First-principles data

Q: What does r²SCAN+rVV10 give for CsNiThSe3 (P-1)?
A: The hull distance is 48 meV atom⁻¹, the cohesive energy is 4.81 eV/atom, the density is 5.85 g/cm3 and the formation energy with SOC is -1.452 eV/atom.

Task: estimate the HSE06 result for Al2TiI4Br4 (C2/m).
Answer: calculated electronic band gap 2.94 eV